YbIr, (110) thin film, ca. 12 Å thick, outermost iridium exchanged for cobalt
functional: DFT (PBEsol)
remark: doubtful
D(E) averaged from about 0.2 eV below to about 0.2 eV above E<sub>F</sub>: 0.956 states/eV per atom
spin polarisation of the electronic states near the Fermi level: -52.40 %